First-principles data

With DFT-PBEsol, we obtain for Si incorporated on the Al sublattice (site 1 of 2) in orthorhombic Al$_{2}$TiO$_{5}$ [Cmc2$_{1}$] (1/12 substitution) a calculated largest eigenvalue gap in the neighborhood of the Fermi level of 3.339 eV and a calculated highest occupied to lowest unoccupied eigenvalue gap of 0.000 eV.
Calculations on Ni incorporated on the Ga sublattice (site 2 of 2) in beta-Ga$_{2}$Se$_{3}$ (dopant: Ni, 8.33%) with DFT-HSE06 (remark: doubtful) yield a calculated largest eigenvalue gap in the neighborhood of the Fermi level of 0.614 eV. Measurements on undoped Ga2Se3 (β, Cc) find a band gap of 1.98 eV (300 K, electrical).
Calculations on B incorporated on the C sublattice in tetragonal HgCoC$_{4}$N$_{4}$Se$_{4}$ [I$\bar{4}$] (dopant: B, 12.5%) with DFT-HSE06 (remark: doubtful: it relaxed to a cell whose proportions differ from the given one's by over 8%) yield a calculated largest eigenvalue gap in the neighborhood of the Fermi level of 1.917 eV, a calculated highest occupied to lowest unoccupied eigenvalue gap of 1.203 eV, a M$_{tot}$ per cell of 7 μ_B and a maximum local spin moment of 2.670 μ_B.
With DFT-HSE06, we obtain for triclinic Cd$_{3}$Zn$_{2}$Se$_{3}$Te$_{2}$ [P1] a calculated largest eigenvalue gap in the neighborhood of the Fermi level of 1.345 eV and a calculated highest occupied to lowest unoccupied eigenvalue gap of 1.345 eV.